Simulation summary

r2SCAN+rVV10 gives the 2D heterostructure Mo0.25W0.75Te2/HfS2 (remark: unreliable, as it has next to no gap) an interlayer binding energy per unit area of 15.79 meV Å⁻², an interlayer distance of 3.595 Å and an interface dipole Δ of -0.166 eV. r2SCAN+rVV10 predicts that Mo0.75W0.25Se2 on MoSe2 has an interlayer binding energy per unit area of 17.28 meV Å⁻², an interlayer distance of 3.544 Å and an interface dipole Δ of 0.015 eV. r2SCAN+rVV10 gives PbBi2Te4 on WSi2N4 an interlayer binding energy per unit area of 16.17 meV Å⁻², an interlayer distance of 3.534 Å and an interface dipole Δ of 0.147 eV. r2SCAN+rVV10 predicts that the 2D heterostructure BiI3/GeSe has an interlayer binding energy per unit area of 13.66 meV Å⁻², an interlayer distance of 3.51 Å and an interface dipole Δ of -0.045 eV.